Formula; Space group; Case; Method; Remark; Result; experiment
CsKLi2Se2; P4mm; -; DFT-LDA; -; heat of formation -1.25 eV/atom; -
LaAgBi2; P4/nmm; -; r²SCAN; -; lowest optical phonon frequency at Γ (imaginary shown as negative) 34.84 cm⁻¹; -
TiSiO4; F-43m; -; DFT-LDA; without LO-TO splitting; highest optical phonon frequency at Γ 1092 cm⁻¹; -
NiSi2; Fm-3m; +2% biaxial strain in the (001) plane; r²SCAN; -; "calculated density 4.822 g/cm^3; average nearest-neighbor distance 2.343 Å; smallest first-neighbour distance of nickel 2.343 Å; d_max from Ni to its first coordination shell 2.343 Å; εzz (z normal to the (001) plane) -2.536 %"; unstrained NiSi2 (C1 (CaF2 type), Fm-3m): density = 4.84 g/cm³
tetragonal W2Ta3; I4/mmm; on the lattice of Ta3Nb2; HISS; -; computed bandgap 0.00 eV; -
Hf2ZrAg; P4/mmm; -; HSE; -; mean atomic volume 21.4 Å^3/atom; -
PtPdCo3Ni; R3m; -; PET-OMat-S (machine-learned potential); -; mean atomic volume 12.5 Å^3/atom; -
NaDyS2; R-3m; -; r²SCAN; without LO-TO splitting; highest optical phonon frequency at Γ 272 cm⁻¹; -
hexagonal CuNiLa2Ge2; P-6m2; -; PET-OMat-S (machine-learned potential); -; lowest optical phonon frequency at Γ (imaginary shown as negative) 61.99 cm⁻¹; -
monoclinic HfZnS2O; Cc; -; GGA-PBEsol; -; K0 115 GPa; -
orthorhombic GeZr3C3Sn; Amm2; -; HISS; -; mean atomic volume 18.7 Å^3/atom; -
monoclinic CuAcF6; C2/m; -; PBEsol+SOC; -; "largest on-site spin moment 1.060 μB; largest orbital moment magnitude on any atom 0.097 μB"; -
hexagonal RuNbGe; P-6m2; -; PET-MAD-S 1.6 (machine-learned potential); -; heat of formation -0.40 eV/atom; -
Zn2Y2Cu2As3P; Cm; +1% biaxial strain in the (001) plane; PET-OMAD-S (machine-learned potential); -; mean atomic volume 18.6 Å^3/atom; -
SnSe2; I-42d; -1.5% uniaxial strain along [110]; PET-OMat-S (machine-learned potential); -; lowest optical phonon frequency at Γ (imaginary shown as negative) 37.23 cm⁻¹; -
monoclinic SnCu5; C2/m; on the lattice of Pt5Sn; GGA-PBEsol; without LO-TO splitting; highest optical phonon frequency at Γ 142 cm⁻¹; -